Calculated properties

Calculations on the gas-phase reaction Cu(nacnac)(NCMe) → Cu(nacnac) + MeCN (NCMe: acetonitrile, nacnac: N,N'-dimethyl-2,4-pentanediiminato) with PBE0-D3(BJ) yield a R(Cu-N_LG) in the reactant, LG = leaving group of 1.831 angstrom, a total Wiberg-Mayer bond order to the dissociating ligand of 0.39, a relaxed stretching force constant of the bond being broken of 172 N/m, a Bader fragment charge of the leaving ligand before dissociation of -0.06 e and an electronic dissociation energy with fragments kept at their geometries in the reactant of 120 kJ/mol.
With PBE0-D3(BJ), we obtain for the gas-phase reaction Cu(nacnac)(N2) → Cu(nacnac) + N2 (nacnac: N,N'-dimethyl-2,4-pentanediiminato) a R(Cu-N_LG) in the reactant, LG = leaving group of 1.807 angstrom, a total Wiberg-Mayer bond order to the dissociating ligand of 0.45, a relaxed stretching force constant of the bond being broken of 182 N/m, a Bader fragment charge of the leaving ligand before dissociation of -0.18 e and an electronic dissociation energy with fragments kept at their geometries in the reactant of 94 kJ/mol.